When a Zn atom (bonded to 4 O; 2.70 Å from the defect) at interstitial H (charge -1; as a hydroxyl; nearest metals Zn at 2.7 Å, In at 2.8 Å, Ga at 2.8 Å, In at 3.0 Å and Zn at 3.1 Å) in amorphous InGaZnO4 of low density (5.24 g/cm³) is calculated with r2SCAN meta-GGA (remark: not checked against measurements; a learned potential made the glass; metals trap two of the electrons, and in HSE06 such forms are almost never as stable as charge +1; includes a lasting rearrangement of the glass; without the cell's charged background, about 0.2 eV higher per unit of positive charge; with the core hole its sign may differ), the initial-state Zn 1s binding-energy shift (relative to its element's mean in the defect-free film) is 0.14 eV and the initial-state Zn 1s binding-energy shift (relative to the same atom without the defect) is 0.07 eV.

We ran r2SCAN meta-GGA on a Zn atom (bonded to 4 O; 3.13 Å from the defect) at interstitial H (charge -1; as H on metal; nearest metals Zn at 1.7 Å, In at 2.0 Å, In at 2.8 Å, In at 3.0 Å and Zn at 3.1 Å) in amorphous 5:1:6 indium-gallium-zinc oxide (remark: not checked against measurements; a learned potential made the glass; usually not the lowest form at this charge; without the cell's charged background, about 0.2 eV higher per unit of positive charge; with the core hole its sign may differ) and found that its initial-state Zn 1s binding-energy shift (relative to its element's mean in the defect-free film) is 0.03 eV and its initial-state Zn 1s binding-energy shift (relative to the same atom without the defect) is 0.03 eV.

We ran r2SCAN meta-GGA on a Zn atom (neighbours O at 1.95, 2.03, 2.04 and 2.49 Å; H at 1.69 Å; nearest metal In at 2.89 Å; 1.69 Å from the defect) at interstitial H (charge -1; as H on metal; nearest metals Zn at 1.7 Å, Zn at 1.8 Å, In at 2.1 Å, Zn at 3.1 Å and Zn at 3.7 Å) in amorphous In-Zn oxide (In:Zn = 1:2) (remark: not checked against measurements; a learned potential made the glass; usually not the lowest form at this charge; without the cell's charged background, about 0.2 eV higher per unit of positive charge; with the core hole its sign may differ) and found that its initial-state Zn 1s binding-energy shift (relative to its element's mean in the defect-free film) is 0.40 eV and its initial-state Zn 1s binding-energy shift (relative to the same atom without the defect) is -0.08 eV.

When a Zn atom (bonded to 4 O; 3.47 Å from the defect) at an O vacancy (charge 0; the missing O was bonded to 1 In and 2 Zn; nearest metals In at 1.8 Å, Zn at 1.8 Å, Zn at 2.2 Å, Zn at 2.8 Å and In at 3.4 Å) in amorphous 1:1:2 indium-gallium-zinc oxide is calculated with r2SCAN meta-GGA (remark: not checked against measurements; a learned potential made the glass; with the core hole its sign may differ), the initial-state Zn 1s binding-energy shift (relative to its element's mean in the defect-free film) is 0.01 eV and the initial-state Zn 1s binding-energy shift (relative to the same atom without the defect) is 0.05 eV.

We ran r2SCAN meta-GGA on a Zn atom (bonded to 3 O; 3.98 Å from the defect) at interstitial H (charge -1; as a hydroxyl; nearest metals Zn at 2.4 Å, Ga at 2.5 Å, Zn at 2.6 Å, Ga at 2.7 Å and Zn at 2.7 Å) in amorphous 1:2:1 indium-gallium-zinc oxide (remark: not checked against measurements; a learned potential made the glass; it may ionize in a larger cell; metals trap two of the electrons, and in HSE06 such forms are almost never as stable as charge +1; without the cell's charged background, about 0.2 eV higher per unit of positive charge; with the core hole its sign may differ) and found that its initial-state Zn 1s binding-energy shift (relative to its element's mean in the defect-free film) is 0.70 eV and its initial-state Zn 1s binding-energy shift (relative to the same atom without the defect) is -0.04 eV.

When a Zn atom (bonded to 4 O; to 5 O without the defect; 2.11 Å from the defect) at an O vacancy (charge 0; the missing O was bonded to 1 Ga and 3 Zn; nearest metals Zn at 2.1 Å, Zn at 2.1 Å, Zn at 2.5 Å, Ga at 2.6 Å and Ga at 3.1 Å) in amorphous 1:3:6 indium-gallium-zinc oxide is calculated with r2SCAN meta-GGA (remark: not checked against measurements; a learned potential made the glass; with the core hole its sign may differ), the initial-state Zn 1s binding-energy shift (relative to its element's mean in the defect-free film) is 0.85 eV and the initial-state Zn 1s binding-energy shift (relative to the same atom without the defect) is 0.33 eV.

We ran r2SCAN meta-GGA on a Zn atom (bonded to 4 O; 2.56 Å from the defect) at interstitial H (charge -1; as a hydroxyl; nearest metals Zn at 2.5 Å, Zn at 2.6 Å, In at 2.6 Å, In at 2.8 Å and Ga at 2.8 Å) in amorphous 2:1:1 indium-gallium-zinc oxide (remark: not checked against measurements; a learned potential made the glass; metals trap two of the electrons, and in HSE06 such forms are almost never as stable as charge +1; includes a lasting rearrangement of the glass; without the cell's charged background, about 0.2 eV higher per unit of positive charge; with the core hole its sign may differ) and found that its initial-state Zn 1s binding-energy shift (relative to its element's mean in the defect-free film) is -0.33 eV and its initial-state Zn 1s binding-energy shift (relative to the same atom without the defect) is -0.59 eV.

We ran r2SCAN meta-GGA on a Zn atom (bonded to 4 O; 2.55 Å from the defect) at interstitial H (charge +1; as a hydroxyl; nearest metals Zn at 2.3 Å, Ga at 2.5 Å, Zn at 2.5 Å, In at 2.6 Å and Zn at 2.9 Å) in amorphous In-Ga-Zn oxide (In:Ga:Zn = 1:1:4) (remark: not checked against measurements; a learned potential made the glass; includes a lasting rearrangement of the glass; without the cell's charged background, about 0.2 eV higher per unit of positive charge; with the core hole its sign may differ) and found that its initial-state Zn 1s binding-energy shift (relative to its element's mean in the defect-free film) is -0.18 eV and its initial-state Zn 1s binding-energy shift (relative to the same atom without the defect) is 0.19 eV.

When a Zn atom (bonded to 5 O; 3.56 Å from the defect) at an O vacancy holding one H (charge +1; as H on metal; the missing O was bonded to 3 In and 1 Zn; nearest metals In at 2.0 Å, In at 2.3 Å, In at 2.5 Å, Zn at 2.6 Å and Zn at 2.6 Å) in amorphous oxide of In and Zn in the atomic ratio 1:1 is calculated with r2SCAN meta-GGA (remark: not checked against measurements; a learned potential made the glass; without the cell's charged background, about 0.2 eV higher per unit of positive charge; with the core hole its sign may differ), the initial-state Zn 1s binding-energy shift (relative to its element's mean in the defect-free film) is -0.16 eV and the initial-state Zn 1s binding-energy shift (relative to the same atom without the defect) is 0.10 eV.

When a Zn atom (bonded to 4 O; 3.01 Å from the defect) at an O vacancy holding one H (charge +1; as H on metal; the missing O was bonded to 2 In and 2 Zn; nearest metals Zn at 1.8 Å, In at 2.2 Å, In at 2.4 Å, Zn at 2.6 Å and Zn at 3.0 Å) in amorphous oxide of In and Zn in the atomic ratio 1:3 is calculated with r2SCAN meta-GGA (remark: not checked against measurements; a learned potential made the glass; without the cell's charged background, about 0.2 eV higher per unit of positive charge; with the core hole its sign may differ), the initial-state Zn 1s binding-energy shift (relative to its element's mean in the defect-free film) is 0.70 eV and the initial-state Zn 1s binding-energy shift (relative to the same atom without the defect) is 0.01 eV.

When a Zn atom (bonded to 5 O; 2.99 Å from the defect) at interstitial H (charge -1; as H on metal; nearest metals Zn at 1.6 Å, Zn at 1.9 Å, Zn at 2.1 Å, Zn at 2.3 Å and Zn at 3.0 Å) in amorphous 2:1:3 indium-gallium-zinc oxide is calculated with r2SCAN meta-GGA (remark: not checked against measurements; a learned potential made the glass; usually not the lowest form at this charge; without the cell's charged background, about 0.2 eV higher per unit of positive charge; with the core hole its sign may differ), the initial-state Zn 1s binding-energy shift (relative to its element's mean in the defect-free film) is -0.29 eV and the initial-state Zn 1s binding-energy shift (relative to the same atom without the defect) is -0.04 eV.

We ran r2SCAN meta-GGA on a Zn atom (bonded to 4 O; 3.70 Å from the defect) at an O vacancy holding one H (charge +1; as H on metal; the missing O was bonded to 1 In, 1 Ga and 1 Zn; nearest metals Zn at 1.7 Å, Ga at 2.0 Å, In at 2.6 Å, Ga at 3.1 Å and Ga at 3.2 Å) in amorphous In-Ga-Zn oxide (In:Ga:Zn = 1:3:2) (remark: not checked against measurements; a learned potential made the glass; without the cell's charged background, about 0.2 eV higher per unit of positive charge; with the core hole its sign may differ) and found that its initial-state Zn 1s binding-energy shift (relative to its element's mean in the defect-free film) is 0.16 eV and its initial-state Zn 1s binding-energy shift (relative to the same atom without the defect) is -0.06 eV.

When a Zn atom (bonded to 4 O; 3.82 Å from the defect) at interstitial H (charge -1; as H on metal; nearest metals In at 1.8 Å, In at 2.3 Å, In at 2.4 Å, Zn at 2.7 Å and In at 3.4 Å) in amorphous In-Ga-Zn oxide (In:Ga:Zn = 5:1:3) is calculated with r2SCAN meta-GGA (remark: not checked against measurements; a learned potential made the glass; usually not the lowest form at this charge; includes a lasting rearrangement of the glass; without the cell's charged background, about 0.2 eV higher per unit of positive charge; with the core hole its sign may differ), the initial-state Zn 1s binding-energy shift (relative to its element's mean in the defect-free film) is 0.23 eV and the initial-state Zn 1s binding-energy shift (relative to the same atom without the defect) is 0.02 eV.

We ran r2SCAN meta-GGA on a Zn atom (neighbours O at 1.93, 1.94, 2.04 and 2.10 Å; nearest metal Zn at 2.79 Å) in amorphous oxide of In and Zn in the atomic ratio 1:5 (melt-quench model no. 2, without defects) (remark: not checked against measurements; a learned potential made the glass) and found that its initial-state Zn 1s binding-energy shift (relative to its element's mean in the defect-free film) is 0.04 eV.

We ran r2SCAN meta-GGA on a Zn atom (bonded to 4 O; 3.37 Å from the defect) at an O vacancy (charge +2; the missing O was bonded to 3 Ga; nearest metals Ga at 2.2 Å, Ga at 2.2 Å, Ga at 2.8 Å, Ga at 3.3 Å and Zn at 3.4 Å) in amorphous oxide of Ga and Zn in the atomic ratio 2:1 (remark: not checked against measurements; a learned potential made the glass; includes a lasting rearrangement of the glass; without the cell's charged background, about 0.2 eV higher per unit of positive charge; with the core hole its sign may differ) and found that its initial-state Zn 1s binding-energy shift (relative to its element's mean in the defect-free film) is -0.01 eV and its initial-state Zn 1s binding-energy shift (relative to the same atom without the defect) is -0.10 eV.

We ran r2SCAN meta-GGA on a Zn atom (bonded to 5 O; 2.55 Å from the defect) at interstitial H (charge +1; as a hydroxyl; nearest metals Ga at 2.4 Å, Zn at 2.5 Å, Ga at 2.5 Å, Ga at 2.8 Å and In at 2.9 Å) in amorphous 2:2:1 indium-gallium-zinc oxide (remark: not checked against measurements; a learned potential made the glass; includes a lasting rearrangement of the glass; without the cell's charged background, about 0.2 eV higher per unit of positive charge; with the core hole its sign may differ) and found that its initial-state Zn 1s binding-energy shift (relative to its element's mean in the defect-free film) is -0.24 eV and its initial-state Zn 1s binding-energy shift (relative to the same atom without the defect) is -0.06 eV.